Calculated properties

GW (G0W0 from HSE06) gives ScAlN2 [No. 65] a computed band gap of 2.26 eV. DFT-HSE06 gives Ta5Ru [No. 123] a computed band gap of 0.00 eV. r2SCAN+rVV10 predicts that InGa4P2As3 [No. 160] (at 4 GPa) has a computed band gap of 1.24 eV. DFT-HSE06 predicts that PtRhB2 [I-4m2] (at 4.5 GPa) has a computed band gap of 0.00 eV.